{"formula": "Si(110), with one H on each top Si atom", "case": "etch step (*Si)(*SiH)2Si(OH) + H2O(g) → (*Si)(*SiH)Si(OH)2 + *SiH2 (H2O breaking the Si-Si chain bond), 1.25 nm² cell", "xc": "HSE06-D3(BJ)//r²SCAN+rVV10 with a CCSD(T) cluster correction", "remark": "not checked against measurements", "adsorption energy before reaction (negative if bound) [eV]": -0.31, "reaction energy (from the separated reactants to the product) [eV]": 0.29}